crystal	case	functional	remark	result
phosphosilicate glass (PSG) with P:Si = 1:8 (Si$_{32}$P$_4$O$_{74}$ model)	reaction Si-O + CH3OH → Si-OCH3 + H-O of one molecule with one Si-O bond, single typical site: bond length 1.62 Å, Si under attack with 4 O neighbors, departing O with 2 Si neighbors and a bond angle of 131°	r2SCAN+rVV10	this method missed its lab check on reaction energies; the glass is a bond-switching model	reaction energy (from the free gas and the empty glass, negative if favourable) 0.51 eV
bare rutile TiO2(110)	O atom (in CHO2; bonded to C, and to Ti of the surface; one of 2 alike) of reacted HCOOH (split into CHO2 (on Ti) and H (on O)), coverage 0.87 per nm²	r2SCAN+rVV10	other products may be lower	bond length O-C 1.26 Å; bond length O-Ti (to the surface) 2.04 Å; height above the adsorbate-free surface's top heavy atom 0.7 Å